First-principles data

hexagonal MgMnVTe3 (P-6c2)
functional: r2SCAN+rVV10
largest atomic moment: 4.41 μB
magnetisation: 0.00 T
lead of parallel spins over the best other order: -99 meV per magnetic atom

monoclinic NaOsWO6 (P2_1/m)
functional: r2SCAN+rVV10
largest atomic moment: 0.77 μB
magnetisation: 0.00 T
size of the spin polarisation at Fermi level: 0.0 %
lead of parallel spins over the best other order: -90 meV per magnetic atom

monoclinic Li2CrMoS4 (P2/c)
functional: DFT-r2SCAN
largest atomic moment: 2.69 μB
magnetisation: 0.00 T

tetragonal NiReF6 (I4/m)
functional: r2SCAN+U
largest atomic moment: 1.76 μB
magnetisation: 0.00 T
lead of parallel spins over the best other order: -7 meV per magnetic atom

Rb2MnCl5 (Cmcm)
functional: r2SCAN+U
remark: the magnetic order is undecided
largest atomic moment: 3.72 μB
magnetisation: 0.19 T
lead of parallel spins over the best other order: 0.0 meV per magnetic atom

Ta4Fe7Si6 (Im-3m)
functional: DFT-PBE
largest atomic moment: 0.43 μB
magnetisation: 0.11 T
size of the spin polarisation at Fermi level: 90 %

rhombohedral RbMnCl4 (R-3)
functional: DFT-HSE06
largest atomic moment: 3.70 μB
magnetisation: 0.26 T
lead of parallel spins over the best other order: 14 meV per magnetic atom

cubic ordered TiTa0.5Nb0.5 (F-43m)
functional: DFT-PBE
largest atomic moment: 0.52 μB
magnetisation: 0.22 T
size of the spin polarisation at Fermi level: 9 %